Simulation summary

* Rh(Me-amd)(CO) adsorbed on Al/Rh-terminated RhAl(110), Me-amd: N,N'-dimethylacetamidinate: optB88-vdW//rev-vdW-DF2 (remark: the same calculation in rev-vdW-DF2 missed its lab check) E_form (ref. Rh(s), CH4(g), NH3(g), H2O(g), H2(g)) 4.31 eV
* InGaZnO4 [P2/m], F on O's site next to N on O's site, Ga and Zn ordered in rows, charge +1, spin 1/2, on the O site with 2 Ga and 2 Zn at a mean 2.03 Å and the O site with 3 In and 1 Zn at a mean 2.12 Å, about Cs symmetry, nucleus: O with 2 Ga at 1.88 to 2.21 Å and 2 Zn at 1.96 to 1.98 Å, 2.79 Å from the atom with the most spin, mean of 2 alike: HSE06 ¹⁷O A_iso -14.2 MHz, anisotropic ¹⁷O hyperfine coupling constant b (A∥ = a + 2b) -5.81 MHz, ¹⁷O nuclear quadrupole coupling e²Qq/h 2.80 MHz, ηQ 0.88, Voronoi spin population of the atom 0.031 electrons, atomic s spin population ρs (PAW sphere) 0.002 electrons
* amorphous ternary oxide containing gallium and zinc in a mole ratio of 1 to 1, O atom (bonded to 2 Ga and 1 Zn; to 2 Ga and 2 Zn without the defect; 3.83 Å from the defect) at interstitial H (charge -1; as a hydroxyl; nearest metals Ga at 2.2 Å, Ga at 2.4 Å, Zn at 2.4 Å, Zn at 2.6 Å and Zn at 2.7 Å): LAK on r2SCAN geometries (remark: such values missed their lab check; a learned potential made the glass; metals trap two of the electrons, and in HSE06 such forms are almost never as stable as charge +1; includes a lasting rearrangement of the glass) ¹⁷O C_Q -3.67 MHz
* PdTe2 [P-3m1], r2SCAN structure: HSE06 (remark: without dispersion, so weakly bound layers or chains may lie too far apart) ρ₀λ product along a (constant mean free path approximation) 14.3 ×10⁻¹⁶ Ω m², (ρ₀λ)_c, constant mean free path 16.0 ×10⁻¹⁶ Ω m², resistivity × mean free path (constant MFP, based on direction-averaged conductivity) 14.9 ×10⁻¹⁶ Ω m²
* N2 on 4H-polytype SiC(0001) whose top Si atoms each carry one OH, molecular adsorbate, areal density 1.02 nm⁻²: r2SCAN+rVV10 (remark: an idealized termination) closest-contact distance between adsorbate N and surface H atoms not bonded to each other 2.63 angstrom, maximum change in N–N bond length upon adsorption 0.000 angstrom
* amorphous Si3N4 with 4.3 NH2 and 4.3 NH per nm², MoCl5 adsorbed on a full inhibitor layer of benzoic acid (bound by PhCOOH + NH2* → C7H5O2* + NH3; 4.3 per nm²), less one molecule per cell,, 1.16 nm² cell: optB88-vdW//r2SCAN+rVV10 (remark: not checked against measurements; one patch of a glass that a learned potential made; the slab has a lower form) molecular adsorption energy (negative if bound) -0.85 eV
* baddeleyite-type hafnium oxide, C atom occupying an O lattice site, oxygen site having 3 hafnium neighbours, mean distance 2.08 Å, excess of spin-up over spin-down worth 1 μB at charge +3 and 0 μB at charge +2: r²SCAN (remark: it has rearranged away from the named sites; one charge is never the lowest (negative U); the spin is unsure; such values missed their lab check) PL band width W(0 K) for electron capture by the +3 state 0.51 eV
* gas-phase abstraction pathway from SiHCl3 + CF3 to SiCl3 + CHF3: ωB97M-V//ωB97X-D3(BJ) enthalpy change from reactants to products at 298 K -56.9 kJ/mol, Gibbs free energy of reaction at 100 °C and 1 bar -57.1 kJ/mol, Gibbs free energy of reaction at 200 °C and 1 bar -57.0 kJ/mol, Gibbs free energy of reaction at 300 °C and 1 bar -56.7 kJ/mol, Gibbs free energy of reaction at 400 °C and 1 bar -56.4 kJ/mol
* amorphous phase of In-Ga-Zn-O with 1:1:2 cation stoichiometry, H atom (of a hydroxyl; nearest O at 0.975 and 2.00 Å; its O has Zn at 2.09 Å (which has 4 O), In at 2.32 Å (5 O)) at an O vacancy holding two H (charge +2; as one H on metal and a hydroxyl; the missing O was bonded to 3 In and 1 Zn; nearest metals Zn at 1.9 Å, In at 2.0 Å, In at 2.3 Å, In at 2.9 Å and Zn at 3.7 Å): LAK on r2SCAN geometries (remark: such values missed their lab check, which had only other elements; a learned potential made the glass) ²H quadrupolar coupling constant (C_Q) 0.273 MHz, asymmetry parameter η of the electric field gradient tensor 0.03
* oxygen vacancy near the a-SiO2/a-InGaZnO4 interface, 3.3 Å into the amorphous InGaZnO4 from interface 1, total charge +1, reaction: H in the O vacancy → the vacancy + H on a nearby anion: r²SCAN (remark: one path at one site in one model; not checked against measurements) backward barrier 1.35 eV
* the reaction SiH2N(C(CH3)(NCH3))(CH3)* → Me-amd* + SiH2* on Ni(111), Me-amd: N,N'-dimethylacetamidinate: harmonic transition-state theory on r2SCAN+rVV10//rev-vdW-DF2 (remark: the same calculation in rev-vdW-DF2 missed its lab check on barriers) decadic logarithm of the forward rate coefficient in s⁻¹ at 200 °C 9.8, decadic logarithm of the forward rate coefficient in s⁻¹ at 300 °C 10.4, decadic logarithm of the forward rate coefficient in s⁻¹ at 400 °C 10.8, log10 kb (s⁻¹ per site, unit coverages) at 300 °C 8.9
* clean Cu(111), Ga atom (in ClGa; bonded to Cl, and to 3 Cu of the surface) of reacted GaCl3 (split into ClGa (on Cu) and 2 × Cl (on Cu)), surface coverage 1.14 nm⁻²: PBEsol ΔSCF on r2SCAN+rVV10 geometries (remark: its lab check passed, but had no case like this; its calibration, in a metal, may not carry over; other products may be lower) Ga 2p3/2 BE (vs. EF, one-point calibration to experiment) 1116.86 eV